formula; system; theory; remark; result
amorphous HfO2 with 6.7 OH per nm²; "reaction [C2H3O2]* + Hf(NEtMe)4 → NEtMe* + [C2H3O2]Hf(NEtMe)3* (Hf(NEtMe)4 = tetrakis(ethylmethylamido)hafnium) at a full inhibitor layer of acetic acid (bound by AcOH + OH* → C2H3O2* + H2O; 6.7 per nm²), less one molecule per cell,, 1.19 nm² cell, gas at 10 Pa"; transition-state theory on HSE06-D3(BJ)//r2SCAN+rVV10; "not checked against measurements; an unconfirmed saddle; crowded by its periodic images; one patch of a glass that a learned potential made; the product can fall back, so it assumes a further step that takes 1 s; with estimated vibrations"; "log10 of net reaction events per site per second at 150 °C, disregarding competing reactions -28.3; log10 of net reaction events per site per second at 250 °C, disregarding competing reactions -26.8; log10 of net reaction events per site per second at 350 °C, disregarding competing reactions -25.7"
dried a-SiO2 with strained, exposed Si sites and 1.4 free OH/nm²; "reaction [C4H9S]* + Hf(NMe2)4 → NMe2* + [C4H9S]Hf(NMe2)3 (Hf(NMe2)4 = tetrakis(dimethylamido)hafnium) at a full inhibitor layer of butanethiol (bound by BuSH → C4H9S* + H*; 0.7 per nm²), 1.45 nm² periodic slab, gas held at 10 Pa"; transition-state theory on ωB97M-V//r2SCAN+rVV10; "not checked against measurements; an unconfirmed saddle; one patch of a glass that a learned potential made; the separated products may be too high; the slab has a lower form; with estimated vibrations"; "log10 of net reaction events per site per second at 150 °C, disregarding competing reactions -8.7; log10 of net reaction events per site per second at 250 °C, disregarding competing reactions -4.8; log10 of net reaction events per site per second at 350 °C, disregarding competing reactions -4.9"
Cu2O(100) slab with 5.6 bridge-bonded OH per nm² (native Cu oxide model); "reaction Hf(NMe2)4 → Hf(NMe2)3* + NMe2* (Hf(NMe2)4 = tetrakis(dimethylamido)hafnium) at a full inhibitor layer of aniline (bound by aniline + OH* → C6H6N* + H2O; 4.2 per nm²), 1.43 nm² periodic slab, gas held at 10 Pa"; transition-state theory on rev-vdW-DF2//r2SCAN+rVV10; "not checked against measurements; from a constrained structure, not a true saddle; the final products' energy is unknown; with estimated vibrations"; "log10 of net reaction events per site per second at 150 °C, disregarding competing reactions -65.2; log10 of net reaction events per site per second at 250 °C, disregarding competing reactions -53.8; log10 of net reaction events per site per second at 350 °C, disregarding competing reactions -46.0"
clean W(110); "reaction Hf(MeCp)2Me(OMe) → C14H19HfO* + H* (by C-H scission; Hf(MeCp)2Me(OMe) = methoxo(methyl)bis(methylcyclopentadienyl)hafnium) at a full inhibitor layer of aniline (bound by aniline → C6H6N* + ½ H2; 2.0 per nm²), 1.48 nm² periodic slab, gas held at 10 Pa"; transition-state theory on r2SCAN+rVV10; "not checked against measurements; assumes that the H is carried off; with estimated vibrations"; "log10 of net reaction events per site per second at 150 °C, disregarding competing reactions 1.8; log10 of net reaction events per site per second at 250 °C, disregarding competing reactions 0.6; log10 of net reaction events per site per second at 350 °C, disregarding competing reactions -0.1"
clean Cu(111); "reaction Hf(NMe2)4 → Hf(NMe2)3* + NMe2* (Hf(NMe2)4 = tetrakis(dimethylamido)hafnium) at a full inhibitor layer of iodoethane (bound by EtI → C2H5* + I*; 2.7 per nm²), 1.48 nm² periodic slab, gas held at 10 Pa"; transition-state theory on r2SCAN+rVV10; "not checked against measurements; an unconfirmed saddle; the inhibitors move aside, over an unknown barrier; the product can fall back, so it assumes a further step that takes 1 s; with estimated vibrations"; "log10 of net reaction events per site per second at 150 °C, disregarding competing reactions -21.0; log10 of net reaction events per site per second at 250 °C, disregarding competing reactions -20.5; log10 of net reaction events per site per second at 350 °C, disregarding competing reactions -20.2"
clean Ru(0001); "reaction [CH3S]* + Hf(NMe2)4 → NMe2* + [CH3S]Hf(NMe2)3 (Hf(NMe2)4 = tetrakis(dimethylamido)hafnium) at a full inhibitor layer of methanethiol (bound by MeSH → CH3S* + ½ H2; 6.3 per nm²), less one molecule per cell,, 1.57 nm² periodic slab, gas held at 10 Pa"; transition-state theory on r2SCAN+rVV10; "not checked against measurements; no saddle was found; the products lie above the transition state; with estimated vibrations"; "log10 of net reaction events per site per second at 150 °C, disregarding competing reactions -15.6; log10 of net reaction events per site per second at 250 °C, disregarding competing reactions -12.1; log10 of net reaction events per site per second at 350 °C, disregarding competing reactions -9.8"
amorphous WO3 with 4.1 OH per nm² (a model of tungsten's native oxide); "reaction Ru(dmpd)2 → C14H21Ru* + H* (by C-H scission; Ru(dmpd)2 = bis(2,4-dimethylpentadienyl)ruthenium), 1.46 nm² cell, gas at 10 Pa"; transition-state theory on HSE06-D3(BJ)//r2SCAN+rVV10; "r2SCAN+rVV10 missed its lab check on sticking probabilities; a higher saddle may lie on the way; a structure isn't fully relaxed; an unconfirmed saddle; an upper limit; its electronic state is in doubt; one patch of a glass that a learned potential made; the product can fall back, so it assumes a further step that takes 1 s; with estimated vibrations"; "log10 of net reaction events per site per second at 150 °C, disregarding competing reactions -19.0; log10 of net reaction events per site per second at 250 °C, disregarding competing reactions -18.0; log10 of net reaction events per site per second at 350 °C, disregarding competing reactions -17.3; log10 of net reaction events per site per second at 450 °C, disregarding competing reactions -16.8"
amorphous Al2O3 with 7.2 OH per 100 Å² of surface; "reaction O-H* + MoO2Cl2 → O-MoO2Cl* + HCl at a full inhibitor layer of butylphosphonic acid (bound by BuPO3H2 + OH* → PC4H10O3* + H2O; 5.4 per nm²), less one molecule per cell,, 1.11 nm² periodic slab, gas held at 10 Pa"; transition-state theory on ωB97M-V//r2SCAN+rVV10; "not checked against measurements; a higher saddle may lie on the way; one patch of a glass that a learned potential made; the reference layer relaxed to a lower form; the slab has a lower form; with estimated vibrations"; "log10 of net reaction events per site per second at 250 °C, disregarding competing reactions 2.6; log10 of net reaction events per site per second at 400 °C, disregarding competing reactions 1.7; log10 of net reaction events per site per second at 550 °C, disregarding competing reactions 1.2"
hydroxylated m-ZrO2(-111) surface (4.5 bridging OH/nm²); "reaction C3H9Si* + H2 → C3H10Si + H* at a full inhibitor layer of (dimethylamino)trimethylsilane (bound by SiMe3(NMe2) + H* → SiC3H9* + C2H7N; 3.0 per nm²), 1.33 nm² periodic slab, gas held at 10 Pa"; transition-state theory on ωB97M-V//r2SCAN+rVV10; "r2SCAN+rVV10 missed its lab check on layers' densities and losses; with estimated vibrations"; "log10 of net reaction events per site per second at 150 °C, disregarding competing reactions -23.1; log10 of net reaction events per site per second at 250 °C, disregarding competing reactions -18.1; log10 of net reaction events per site per second at 350 °C, disregarding competing reactions -14.8; log10 of net reaction events per site per second at 450 °C, disregarding competing reactions -12.4"
clean (100) surface of TiN; "reaction [C2H5O]* + Ru(EtCp)(dmpd) → dmpd* + [C2H5O]Ru(EtCp) (Ru(EtCp)(dmpd) = (2,4-dimethylpentadienyl)(ethylcyclopentadienyl)ruthenium) at a full inhibitor layer of ethanol (bound by EtOH → C2H5O* + ½ H2; 6.7 per nm²), less one molecule per cell,, 1.78 nm² periodic slab, gas held at 10 Pa"; transition-state theory on optB88-vdW//r2SCAN+rVV10; "not checked against measurements; from a constrained structure, not a true saddle; the final products' energy is unknown; with estimated vibrations"; "log10 of net reaction events per site per second at 150 °C, disregarding competing reactions -60.6; log10 of net reaction events per site per second at 250 °C, disregarding competing reactions -49.3; log10 of net reaction events per site per second at 350 °C, disregarding competing reactions -41.6"
disordered RuO2 layer on Ru(0001), with 3.8 OH per nm² (a model of ruthenium's native oxide); "reaction [C4H9S]* + Ru(tmm)(CO)3 → [C4H9S]Ru(tmm)(CO)2* + CO (Ru(tmm)(CO)3 = tricarbonyl(trimethylenemethane)ruthenium) at a full inhibitor layer of butanethiol (bound by BuSH + OH* → C4H9S* + H2O; 3.8 per nm²), less one molecule per cell,, 1.57 nm² cell, gas at 10 Pa"; transition-state theory on r2SCAN+rVV10; "not checked against measurements; an unconfirmed saddle; its electronic state is in doubt; one patch of a glass that a learned potential made; the reference layer relaxed to a lower form; with estimated vibrations"; "log10 of net reaction events per site per second at 150 °C, disregarding competing reactions -18.8; log10 of net reaction events per site per second at 250 °C, disregarding competing reactions -15.5; log10 of net reaction events per site per second at 350 °C, disregarding competing reactions -13.2"
amorphous Si3N4 with 4.3 NH2 and 4.3 NH per nm²; "reaction N-H* + HfCp(NMe2)3 → N-Hf(C5H5)(NMe2)2* + HNMe2 (HfCp(NMe2)3 = (cyclopentadienyl)tris(dimethylamido)hafnium) at a full inhibitor layer of acetic acid (bound by AcOH + NH2* → C2H3O2* + NH3; 4.3 per nm²), 1.16 nm² cell, gas at 10 Pa"; transition-state theory on HSE06-D3(BJ)//r2SCAN+rVV10; "not checked against measurements; a spectator ligand has slipped on or left its metal; from a constrained structure, not a true saddle; its edge-sharing tetrahedra may be unusually reactive; one patch of a glass that a learned potential made; the slab has a lower form; with estimated vibrations"; "log10 of net reaction events per site per second at 150 °C, disregarding competing reactions -23.3; log10 of net reaction events per site per second at 250 °C, disregarding competing reactions -19.7; log10 of net reaction events per site per second at 350 °C, disregarding competing reactions -17.2"
amorphous MoO3 with 4.1 OH/nm² (model of the native oxide on Mo); reaction O-H* + Mo(NMe2)4 → O-Mo(NMe2)3* + HNMe2 (Mo(NMe2)4 = tetrakis(dimethylamido)molybdenum), 1.46 nm² periodic slab, gas held at 10 Pa; transition-state theory on optB88-vdW//r2SCAN+rVV10; "r2SCAN+rVV10 missed its lab check on sticking probabilities; a higher saddle may lie on the way; a structure isn't fully relaxed; an unconfirmed saddle; its electronic state is in doubt; one patch of a glass that a learned potential made"; "log10 of net reaction events per site per second at 150 °C, disregarding competing reactions 1.3; log10 of net reaction events per site per second at 250 °C, disregarding competing reactions 3.3; log10 of net reaction events per site per second at 350 °C, disregarding competing reactions 4.0; log10 of net reaction events per site per second at 450 °C, disregarding competing reactions 4.1"
Si0.5Ge0.5(100)-(2×1) with the dangling bond of each dimer atom saturated by one H; reaction Si-H* + PH3 → Si-PH2* + H2, 1.22 nm² periodic slab, gas held at 10 Pa; transition-state theory on ωB97M-V//r2SCAN+rVV10; "r2SCAN+rVV10 missed its lab check on sticking probabilities; one random arrangement of the alloy; with estimated vibrations"; "log10 of net reaction events per site per second at 150 °C, disregarding competing reactions -26.0; log10 of net reaction events per site per second at 250 °C, disregarding competing reactions -20.8; log10 of net reaction events per site per second at 350 °C, disregarding competing reactions -17.3; log10 of net reaction events per site per second at 450 °C, disregarding competing reactions -14.7"
amorphous Si2N2O surface model with NH2, OH and NH groups at respective areal densities of 1.7, 3.4 and 3.4 nm⁻²; reaction N-H* + B2H6 → N-B2H5* + H2, 1.18 nm² periodic slab, gas held at 10 Pa; transition-state theory on r2SCAN+rVV10; "this method missed its lab check on sticking probabilities; a lower path may exist; its edge-sharing tetrahedra may be unusually reactive; one patch of a glass that a learned potential made; other bonds change too; the slab has a lower form; with estimated vibrations"; "log10 of net reaction events per site per second at 150 °C, disregarding competing reactions -9.9; log10 of net reaction events per site per second at 250 °C, disregarding competing reactions -7.8; log10 of net reaction events per site per second at 350 °C, disregarding competing reactions -6.4; log10 of net reaction events per site per second at 450 °C, disregarding competing reactions -5.3"
clean Co(0001); "reaction SiMe2(NMe2)2 → C6H17N2Si* + H* (by C-H scission; SiMe2(NMe2)2 = bis(dimethylamino)dimethylsilane), 0.84 nm² periodic slab, gas held at 10 Pa"; transition-state theory on rev-vdW-DF2//r2SCAN+rVV10; "this method missed its lab check on sticking probabilities; assumes that the H is carried off; crowded by its periodic images"; "log10 of net reaction events per site per second at 150 °C, disregarding competing reactions 3.2; log10 of net reaction events per site per second at 250 °C, disregarding competing reactions 1.9; log10 of net reaction events per site per second at 350 °C, disregarding competing reactions 1.0; log10 of net reaction events per site per second at 450 °C, disregarding competing reactions 0.3"
clean Mo(110); reaction HBpin → B(pin)* + H* (HBpin = pinacolborane), 1.12 nm² periodic slab, gas held at 10 Pa; transition-state theory on r2SCAN+rVV10; "this method missed its lab check on sticking probabilities; assumes that the H is carried off"; "log10 of net reaction events per site per second at 150 °C, disregarding competing reactions 4.4; log10 of net reaction events per site per second at 250 °C, disregarding competing reactions 4.3; log10 of net reaction events per site per second at 350 °C, disregarding competing reactions 4.3; log10 of net reaction events per site per second at 450 °C, disregarding competing reactions 4.2"
amorphous InGaZnO4 with 6.9 OH per 100 Å² of surface; "reaction O-H* + HfCl4 → O-HfCl3* + HCl at a full inhibitor layer of (dimethylamino)trimethylsilane (bound by SiMe3(NMe2) + H* → SiC3H9* + C2H7N; 3.4 per nm²), less one molecule per cell,, 1.16 nm² periodic slab, gas held at 10 Pa"; transition-state theory on HSE06-D3(BJ)//r2SCAN+rVV10; "not checked against measurements; from a constrained structure, not a true saddle; one patch of a glass that a learned potential made; the rate leaves out the wait in a deeper state, so may be far too fast; the slab has a lower form; the top may be a constrained point on the way into the layer; with estimated vibrations"; "log10 of net reaction events per site per second at 150 °C, disregarding competing reactions 2.9; log10 of net reaction events per site per second at 250 °C, disregarding competing reactions 2.2; log10 of net reaction events per site per second at 350 °C, disregarding competing reactions 1.8"